Q: What does DFT-r2SCAN give for BaPdSn$_3$ in I4mm?
A: The occupation n_5p per Ba atom is 6.0, the DOS-weighted average of E − E$_F$ over occupied Ba 5p states is -13.91 eV, the occupation n_4d per Pd atom is 9.4, the DOS-weighted average of E − E$_F$ over occupied Pd 4d states is -3.36 eV, the occupation n_5s per Sn atom is 1.6 and the DOS-weighted average of E − E$_F$ over occupied Sn 5s states is -7.15 eV.

Task: estimate the DFT-r2SCAN result for NiRu$_2$Pt in Pmma.
Answer: occupation n_3d per Ni atom 8.8, DOS-weighted average of E − E$_F$ over occupied Ni 3d states -1.84 eV, occupation n_4d per Ru atom 7.1, DOS-weighted average of E − E$_F$ over occupied Ru 4d states -3.29 eV, occupation n_5d per Pt atom 8.9 and DOS-weighted average of E − E$_F$ over occupied Pt 5d states -3.94 eV

Q: What does DFT-r2SCAN give for K$_2$TiO$_2$Se in C2/c?
A: The occupation n_4p per Se atom is 5.1 and the occupied Se 4p band center relative to the valence band maximum is -0.93 eV.

Q: What does DFT-r2SCAN give for Ni$_3$TeSe in P2$_1$/m?
A: The occupation n_4p per Se atom is 4.6 and the DOS-weighted average of E − E$_F$ over occupied Se 4p states is -5.25 eV.

Task: estimate the DFT-r2SCAN result for Fe$_3$Ir$_8$ in C2/m.
Answer: occupation n_3d per Fe atom 6.5, DOS-weighted average of E − E$_F$ over occupied Fe 3d states -3.47 eV, occupation n_5d per Ir atom 7.9 and DOS-weighted average of E − E$_F$ over occupied Ir 5d states -3.72 eV

Task: estimate the r2SCAN+rVV10 result for Cs$_2$La$_{10}$Co$_2$I$_{17}$ in C2/m.
Answer: occupation n_3d per Co atom 7.8, occupied Co 3d band center relative to the valence band maximum -2.02 eV, occupation n_5p per I atom 5.3 and occupied I 5p band center relative to the valence band maximum -4.23 eV

Q: What does DFT-r2SCAN give for Dy$_{12}$Re$_5$C$_{15}$ in P$\bar{6}$2m?
A: The occupation n_5d per Dy atom is 2.0, the DOS-weighted average of E − E$_F$ over occupied Dy 5d states is -3.40 eV, the occupation n_5d per Re atom is 5.6, the DOS-weighted average of E − E$_F$ over occupied Re 5d states is -3.59 eV, the occupation n_2p per C atom is 3.2 and the DOS-weighted average of E − E$_F$ over occupied C 2p states is -3.91 eV.

Task: estimate the r2SCAN+rVV10 result for Au2SeCl6 in C2/c.
Answer: occupation n_5d per Au atom 9.6, occupied Au 5d band center relative to the valence band maximum -2.59 eV, occupation n_4p per Se atom 2.9, occupation n_3p per Cl atom 5.3 and occupied Cl 3p band center relative to the valence band maximum -3.50 eV

Task: estimate the DFT-r2SCAN result for Sc$_2$Mg$_2$AuHgZn$_2$ in P$\bar{4}$m2.
Answer: occupation n_3d per Sc atom 2.4, DOS-weighted average of E − E$_F$ over occupied Sc 3d states -1.82 eV, occupation n_5d per Au atom 9.7, DOS-weighted average of E − E$_F$ over occupied Au 5d states -5.17 eV, occupation n_5d per Hg atom 9.9 and DOS-weighted average of E − E$_F$ over occupied Hg 5d states -8.09 eV